Computed values

We ran RPA@r²SCAN on ordered Sc0.25Ga0.5Al0.25N (#25) and found that its formation energy is -1.07 eV/atom.
We ran PET-OMat-S (machine-learned potential) on the tantalum phosphide Ta2P (#189) and found that its shear modulus (Hill average) is 90.02 GPa, its Young's modulus (Hill average) is 236.5 GPa, its elastic constant C11 is 317.8 GPa, its elastic constant C12 is 152.7 GPa, its elastic constant C13 is 168.9 GPa and its elastic constant C33 is 289.8 GPa.